r²SCAN run on Y2Ni8P (Amm2, no. 38) finished: nearest-neighbour Ni–P distance = 2.14 Å, NN Ni–Ni separation = 2.38 Å, nearest-neighbour Y–Ni distance = 2.77 Å
r2SCAN+rVV10 run on Ag4Br5F2 (C2/m, no. 12) finished: nearest-neighbour Ag–F distance = 2.29 Å, nearest-neighbour Ag–Br distance = 2.59 Å
r²SCAN run on PdPt3Cu2 (P-3m1) finished: nearest-neighbour Pt–Cu distance = 2.63 Å, NN Pd–Pd separation = 2.73 Å
r²SCAN run on NiV2S4 (Fd-3m) finished: nearest-neighbour Ni–S distance = 2.18 Å, nearest-neighbour V–S distance = 2.41 Å
r²SCAN run on Mg2Ti2Ir3 (R-3m, no. 166) finished: nearest-neighbour Ti–Ir distance = 2.55 Å, nearest-neighbour Mg–Ir distance = 2.76 Å
r²SCAN run on ScTiSnC (P63mc, no. 186) finished: nearest-neighbour Ti–C distance = 2.15 Å, nearest-neighbour Sc–C distance = 2.27 Å, nearest-neighbour Ti–Sn distance = 2.98 Å
r²SCAN run on MnTiN2 (I41/amd, no. 141) finished: nearest-neighbour Mn–N distance = 2.09 Å, nearest-neighbour Ti–N distance = 2.09 Å
r²SCAN run on NbNi3Si2 (C2/m) finished: nearest-neighbour Ni–Si distance = 2.15 Å, nearest-neighbour Nb–Si distance = 2.72 Å